r2SCAN+rVV10 run on ilmenite-type lithium metaarsenate (space group R-3) finished: LTC in the direction of easiest heat flow at 300 K from the phonon Boltzmann equation at the r2SCAN level = 29.38 W/mK
r²SCAN run on K4CdAs2 (space group R-3m) finished: LTC in the direction of easiest heat flow at 300 K from the phonon Boltzmann equation at the r2SCAN level = 1.15 W/mK